Simulation summary

crystal & space group & method & cell volume per atom [Å3/atom] \\
\hline
cesium yttrium thallium sulfide CsY$_2$TlS$_4$ & P-6m2, no. 187 & r2SCAN meta-GGA & 27.6 \\